Computed values

Formula & Symmetry & Case & Method & Calculated minimum direct band gap [eV] & experiment \\
\hline
SrSnO$_{2}$ & P2$_{1}$/m, no. 11 & (010) facet, film thickness 6.6 Å & HSE06@PBE & 3.365 & - \\
cuprite Cu$_{2}$O & - & (111) facet, film thickness 12.5 Å & r2SCAN+rVV10 & 0.601 & bulk Cu2O (cuprite, Pn-3m): band gap = 2.0 eV \\
ZrGeO$_{4}$ & I4$_{1}$/a, no. 88 & (001) facet, film thickness 5.3 Å & optB88-vdW & 3.413 & - \\
wolframite-type ScTaO4 & P2/c & (010) surface, 11.3 Å film & PBEsol & 4.056 & - \\